{"formula": "gas-phase dissociation Si(O)MeCl⁺ → Si(O)Me + Cl⁺", "xc": "ωB97M-V//ωB97X-D3(BJ)", "remark": "not checked against measurements", "dissociation energy at 0 K [eV]": 7.54}
{"formula": "InGaZnO4 quenched into the amorphous state at 270 K ps⁻¹", "case": "O atom (bonded to 2 In, 1 Ga and 1 Zn; to 2 In and 1 Ga without the defect; 3.28 Å from the defect) at an O vacancy holding two H (charge +2; as one H on metal and a hydroxyl; the missing O was bonded to 3 Zn; nearest metals Zn at 1.8 Å, Zn at 2.2 Å, Zn at 2.5 Å, Zn at 3.2 Å and In at 3.7 Å)", "xc": "HSE06 on r2SCAN geometries", "remark": "such values missed their lab check; a learned potential made the glass", "quadrupole coupling C_Q of ¹⁷O [MHz]": 3.23}
{"formula": "Si-site-doped SiGe (F-43m) with 7.3×10²⁰ Sb atoms per cm³ (3.12% of that sublattice)", "case": "ordered alloy, neutral dopants in a periodic supercell, undoped r2SCAN lattice parameters, without SOC", "xc": "LAK on r2SCAN geometries", "remark": "not checked against measurements", "energy of the conduction valley at L relative to the band edge (undoped host) [eV]": 0.451, "change on doping in the energy of the conduction valley at L relative to the band edge [eV]": -0.003}
{"formula": "the aqueous cleavage of the Si-O bond of Si(CH3)(OCH3)(CH2OC(O)(C(CH3)(=CH2)))-OCH3 by acid hydrolysis with H3O⁺", "case": "3 further explicit waters, etchant at 1 mol/L, associative path", "xc": "ωB97M-V/C-PCM//B3LYP-D4", "remark": "this method missed its lab check; probably too high, as the hydronium must stay beside the bond", "Gibbs energy barrier at 25 °C (largest rise from the reactants or any minimum reached first) [kJ/mol]": 71.6, "log10 of the Eyring rate per bond in s⁻¹ (25 °C, 1 mol/L of etchant)": 0.3}
{"formula": "gas-phase reaction CoI → Co + I", "xc": "a collision-limit estimate on ωB97M-V//PBE0-D3(BJ)", "remark": "not checked against measurements; spin-orbit coupling is treated only roughly", "log10 of an upper bound on the high-pressure rate constant in s⁻¹ (200 °C)": -10.7, "log10 of an upper bound on the high-pressure rate constant in s⁻¹ (300 °C)": -6.2, "log10 of an upper bound on the high-pressure rate constant in s⁻¹ (400 °C)": -3.1}
{"formula": "CH3C(C)(CH3)NH2 adsorbed on Co(0001)", "xc": "rev-vdW-DF2", "net Bader charge on the adsorbate [e]": -0.37, "work function change on adsorption (one adsorbate per 0.85 nm²) [eV]": -1.32, "highest harmonic wavenumber of the adsorbate [cm-1]": 3434}
{"formula": "amorphous Al2O3 with 7.2 OH per nm²", "case": "reaction [C4H10O3Si]H* + MoO2Cl2 → [C4H10O3Si]MoO2Cl* + HCl at a full inhibitor layer of butyltrihydroxysilane (bound by Si(nBu)(OH)3 + OH* → SiC4H11O3* + H2O; 3.6 per nm²), less one molecule per cell,, 1.11 nm² cell", "xc": "r2SCAN+rVV10", "remark": "an unconfirmed saddle; one patch of a glass that a learned potential made; the reference layer relaxed to a lower form; the slab has a lower form", "reacting H-Cl distance at the transition state [Å]": 1.50, "reacting Mo-O distance at the transition state [Å]": 2.02, "reacting O-H distance at the transition state [Å]": 1.27, "reacting Mo-Cl distance at the transition state [Å]": 2.91}
{"formula": "SrTiO3 in the perovskite structure with 1 La and 1 Al substituting for Sr and Ti, respectively, per 4 f.u.", "case": "configuration: lowest energy found, film orientation: (110), biaxial strain: +2%, space group: P1, axes: pseudocubic with a ≤ b", "xc": "PBEsol", "remark": "the same calculation in PBEsol on the r2SCAN+rVV10 structure missed its lab check; for one orientation of the dopants", "optical permittivity along a": 5.64, "optical permittivity along b": 5.66, "optical permittivity along c": 5.68}